Computed values

- AlGe$_2$S$_4$ (Fd$\bar{3}$m, cubic): r2SCAN+rVV10, from the Fermi surface average plasma frequency 2.57 eV